Ru(CH2CHCHCH2)(PhEt) adsorbed on Ru(10-15) precovered with 5.9 NH per nm², 1.69 nm² cell, PhEt: ethylbenzene
functional: rev-vdW-DF2
remark: the layer rearranges into a higher form than its reference, and a lower one may exist; the search may have missed a lower arrangement of the layer
net atoms-in-molecules (AIM) charge of the adsorbate: -0.64 e
work-function difference between the surface with and without the adsorbate: -0.22 eV
upper end of the adsorbate's harmonic vibrational spectrum: 3090 cm^-1